Simulation summary

At the SevenNet-l3i5+D3(BJ) (machine-learned potential) level, Sb2SnSe5 [P1] shows a VRH shear modulus G of 5.20 GPa, an E$_{Hill}$ of 13.77 GPa, a Hill-averaged Poisson ratio of 0.323, a longitudinal wave speed c$_{L}$ in a polycrystal of 1.991 km/s, a S-wave velocity of the polycrystalline material of 1.018 km/s and a Debye temperature from elastic wave velocities of 107.7 K.
At the SevenNet-l3i5 (machine-learned potential) level, cubic PdAlSb [F-43m] shows a VRH shear modulus G of 10.90 GPa, an E$_{Hill}$ of 31.46 GPa, a C11 of 105.2 GPa, a C12 of 84.43 GPa, a C44 of 11.26 GPa and a Hill-averaged Poisson ratio of 0.443.
According to PET-OMAD-S (machine-learned potential), Ag4Al [Immm] has a VRH shear modulus G of 28.27 GPa, an E$_{Hill}$ of 78.16 GPa, a Hill-averaged Poisson ratio of 0.382, a longitudinal wave speed c$_{L}$ in a polycrystal of 3.988 km/s, a S-wave velocity of the polycrystalline material of 1.742 km/s and a Debye temperature from elastic wave velocities of 230.8 K.
At the SevenNet-l3i5 (machine-learned potential) level, trigonal Co$_{2}$AgAl [P3m1] shows a VRH shear modulus G of 38.56 GPa, an E$_{Hill}$ of 108.0 GPa, a C11 of 214.4 GPa, a C12 of 143.3 GPa, a C13 of 157.9 GPa and a C33 of 298.5 GPa.
According to PET-OMat-S (machine-learned potential), trigonal CaBi$_{2}$O$_{6}$ [P-31m] has a VRH shear modulus G of 36.92 GPa, an E$_{Hill}$ of 95.78 GPa, a C11 of 174.3 GPa, a C12 of 86.82 GPa, a C13 of 44.87 GPa and a C33 of 81.19 GPa.
According to MACE-MPA-0 (machine-learned potential), MgNiAgIn [F-43m] has a VRH shear modulus G of 25.15 GPa, an E$_{Hill}$ of 68.91 GPa, a C11 of 101.4 GPa, a C12 of 81.51 GPa, a C44 of 45.91 GPa and a Hill-averaged Poisson ratio of 0.370.
According to PET-OMAD-S (machine-learned potential), B2 CoGa [Pm-3m] (under 9 GPa) has a VRH shear modulus G of 75.38 GPa, an E$_{Hill}$ of 203.4 GPa, a C11 of 266.9 GPa, a C12 of 204.7 GPa, a C44 of 134.4 GPa and a Hill-averaged Poisson ratio of 0.350.
At the MACE-MPA-0+D3(BJ) (machine-learned potential) level, tetragonal Sr$_{4}$PBiO [I4mm] shows a VRH shear modulus G of 25.37 GPa, an E$_{Hill}$ of 63.74 GPa, a C11 of 78.20 GPa, a C12 of 34.39 GPa, a C13 of 21.30 GPa and a C33 of 82.55 GPa.
At the DFT (PBEsol) level, orthorhombic KIn$_{3}$Br$_{4}$ [Cmmm] shows a VRH shear modulus G of 6.59 GPa, an E$_{Hill}$ of 17.78 GPa, a Hill-averaged Poisson ratio of 0.348, a longitudinal wave speed c$_{L}$ in a polycrystal of 2.591 km/s and a S-wave velocity of the polycrystalline material of 1.250 km/s.
According to r2SCAN meta-GGA, tetragonal InAlPBi [P-4m2] has a VRH shear modulus G of 27.10 GPa, an E$_{Hill}$ of 69.81 GPa, a C11 of 95.29 GPa, a C12 of 28.94 GPa, a C13 of 41.03 GPa and a C33 of 81.81 GPa.
At the DFT (PBEsol) level, KNbTe2 [P-6m2] shows a VRH shear modulus G of 27.10 GPa, an E$_{Hill}$ of 68.34 GPa, a C11 of 86.36 GPa, a C12 of 30.71 GPa and a C13 of 26.72 GPa.
At the PET-OMat-S (machine-learned potential) level, TiMoNiAl [F-43m] shows a VRH shear modulus G of 51.32 GPa, an E$_{Hill}$ of 138.6 GPa, a C11 of 208.6 GPa, a C12 of 127.9 GPa, a C44 of 60.29 GPa and a Hill-averaged Poisson ratio of 0.351.
According to SevenNet-l3i5 (machine-learned potential), monoclinic HfSi$_{2}$Ge$_{3}$N$_{8}$ [C2/m] has a VRH shear modulus G of 135.1 GPa, an E$_{Hill}$ of 334.8 GPa, a maximum zone-centre vibrational frequency of the computational cell of 830.9 cm⁻¹, an enthalpy of mixing ΔH$_{mix}$ from the R-3m end members Si$_{3}$Ge$_{3}$N$_{8}$ and Hf$_{3}$Ge$_{3}$N$_{8}$ of 92.54 meV atom⁻¹, a Hill-averaged Poisson ratio of 0.239 and a longitudinal wave speed c$_{L}$ in a polycrystal of 7.746 km/s.
At the MACE-MPA-0 (machine-learned potential) level, In2Al3GaAs4Sb2 [Cm] shows a VRH shear modulus G of 23.99 GPa, an E$_{Hill}$ of 62.62 GPa, a maximum zone-centre vibrational frequency of the computational cell of 332.2 cm⁻¹, an enthalpy of mixing ΔH$_{mix}$ from the Cm end members InGa$_{2}$As$_{2}$Sb and InAl$_{2}$As$_{2}$Sb of 0.707 meV atom⁻¹, a Hill-averaged Poisson ratio of 0.305 and a theoretical Vickers hardness (H$_{v}$, empirical model) of 3.622 GPa.
At the DFT (PBEsol) level, rhombohedral TlScTe$_{2}$ [R3m] shows a VRH shear modulus G of 20.73 GPa, an E$_{Hill}$ of 52.67 GPa, a C11 of 59.66 GPa, a C12 of 22.77 GPa, a C13 of 26.92 GPa and a C33 of 74.40 GPa.
At the SevenNet-0 (machine-learned potential) level, tetragonal Pb$_{6}$MgSe$_{7}$ [I4/mmm] shows a VRH shear modulus G of 20.01 GPa, an E$_{Hill}$ of 51.46 GPa, a C11 of 68.63 GPa, a C12 of 44.21 GPa, a C13 of 10.41 GPa and a C33 of 93.59 GPa.